Simulation summary

Mg3RhGa3 [C2/m] / r2SCAN / mean Mg Bader volume 6.9 Å^3 / mean Rh Bader volume 27.4 Å^3 / mean Ga Bader volume 26.5 Å^3
Li2MnIrO6 [C2] / r²SCAN+U / mean Li Bader volume 3.0 Å^3 / mean Mn Bader volume 6.6 Å^3 / mean Ir Bader volume 10.7 Å^3 / mean O Bader volume 13.4 Å^3
matlockite-type strontium fluoroiodide / r²SCAN+rVV10 / mean Sr Bader volume 17.9 Å^3 / mean I Bader volume 47.1 Å^3 / mean F Bader volume 14.1 Å^3
triclinic C15H18N2 [P-1, #2] / r²SCAN+rVV10 / mean C Bader volume 10.1 Å^3 / mean H Bader volume 6.6 Å^3 / mean N Bader volume 13.6 Å^3